First-principles data

At the optB88-vdW//r2SCAN+rVV10 level, the reaction O-H* + HfI4 → O-HfI3* + HI on model native oxide of Cu: Cu2O(100), bridging OH coverage 5.6 per nm² (lateral cell area: 1.43 nm²) (remark: r2SCAN+rVV10 missed its lab check on barriers) shows a transition-state level, with the zero of energy at the separated reactants of -0.67 eV.
According to PBE0-D3(BJ) on r2SCAN+rVV10 geometries, one CO molecule in organosilicate glass (SiCOH) with two methyl groups to three Si (modelled as Si27C18O45H54) (remark: not checked against measurements; the glass is a bond-switching model) has a dissolution energy at the most favourable site (referenced to the free gas, negative for binding, 5-cell median) of -0.25 eV.
At the transition-state theory on optB88-vdW//r2SCAN+rVV10 level, HfCl4 adsorbed on a full inhibitor layer of (3-aminopropyl)triethoxysilane (bound by APTES + H* → SiC7H18NO2* + C2H6O; 1.4 per nm²), less one molecule per cell, on amorphous SiO2 with 4.1 OH per 100 Å² of surface (A = 1.45 nm², P = 10 Pa) (remark: not checked against measurements; one patch of a glass that a learned potential made; the slab has a lower form; with estimated vibrations) shows a log10 of the equilibrium site occupancy (fraction of sites) by the intact molecule at 250 °C, neglecting reactions of 0.0.
At the LDA level, polar orthorhombic (Pca21) HfO2 with Al on 6.25% of the cation sites and compensating vacancies on 1.56% of the O sites (clamped to the polar phase's (001) plane at -3% biaxial strain, in its own lowest orientation, one quasi-random Hf30Al2O63 cell) (remark: not checked against measurements) shows an energy above the polar Pca2_1 film of -58.8 meV per formula unit.
At the r2SCAN level, Ga2O3 (C2/m) (β-gallia-type structure, axes b < c < a, β = 104°, in tension along [101], other stresses relaxed) (remark: this method missed its lab check) shows an ideal tensile strength σ_ideal at the first Cauchy stress maximum of 12.6 GPa and an ideal strength normalized by Young's modulus of 0.084.
At the ωB97M-V//ωB97X-D3(BJ) level, the gas-phase reaction HfCpCl3 + SiH3NHSiH3 → Hf(N(SiH3)2)Cl3 + CpH (second reactant: a molecular model of an imide bridge; surface modeled: silicon nitride) (remark: not checked against measurements; another of the model's groups binds in the highest saddle, which may lie too low) shows an enthalpy of activation at 298 K (singlet pathway, from separated reactants) of 120.1 kJ/mol.
At the r2SCAN level, an O atom (bonded to 1 In, 1 Ga and 1 Zn; 3.34 Å from the defect) at an O vacancy holding one H (charge -1; as H on metal; the missing O was bonded to 4 In; nearest metals In at 1.9 Å, In at 2.0 Å, In at 2.5 Å, In at 2.7 Å and Ga at 3.6 Å) in low-density amorphous InGaZnO4 (5.53 g/cm³) (remark: not checked against measurements; a learned potential made the glass; metals trap two of the electrons, and in HSE06 such forms are almost never as stable as charge +1; includes a lasting rearrangement of the glass; without the cell's charged background, about 0.2 eV higher per unit of positive charge; with the core hole its sign may differ) shows an O 1s binding energy shift without final-state effects, relative to the O average in the defect-free film of -0.56 eV and a defect-induced initial-state shift in the O 1s binding energy of the same atom of -0.27 eV.
According to PBEsol on rescaled r2SCAN geometries (VASP), interstitial H at the intrinsic stacking fault on (111) in cubic germanium (Fd-3m, #227) (+1 charge state, referenced to its preferred site in the bulk) (remark: not checked against measurements) has a site energy at 1.6 Å from the fault center with 2 Ge neighbors of -0.067 eV.
At the r2SCAN-D4/SMD//B3LYP-D4 with no outer waters level, ligand substitution in water (C2O4²⁻ + [Ru(H2O)6]³⁺ ⇌ [Ru(C2O4)(H2O)4]⁺ + 2 H2O) (ligand, in any protonation state: oxalate) (remark: the same calculation in ωB97M-V/SMD missed its lab check; the method's mean absolute error on like measurements is 8.8 log units) shows a log10 of the stability constant at 25 °C of 28.2.
According to rev-vdW-DF2, the band of the Si-H stretch of SiH bonded to B and two Si (one mode per cell) at the reacting site after the step BH3(g) + H* → BH2* + H2(g) (at a surface Si atom) on H-capped (001) face of silicon with 2×1 periodicity (lateral cell size 2.4 nm²) (remark: the product may have lower forms) has an average interatomic distance in the bonds that stretch of 1.513 angstrom.
According to LAK on r2SCAN geometries, an O atom (bonded to 4 In at 2.06 to 2.34 Å) in amorphous In2O3 (defect-free, quenched sample 3) (remark: such values missed their lab check; a learned potential made the glass) has an oxygen-17 quadrupolar coupling C_Q of 2.64 MHz.
According to r2SCAN on r2SCAN+rVV10 geometries, a C atom (in C5H13AlO; bonded to 3 H and Al; one of 2 alike) of reacted AlMe2(OiPr) (inserted into a surface Ge-Si bond) on H-terminated Si0.5Ge0.5(100)-(2×1) (one H per dimer atom) (adsorbate coverage of 0.82 per nm²) (remark: one random arrangement of the alloy; other products may be lower) has a Bader charge on C in the ground state of -0.70 e, a Bader charge of C with the core hole (hole charge included) of -1.34 e and a core-hole-induced increase in the adsorbate's Bader electron count (overestimates CT) of 0.17.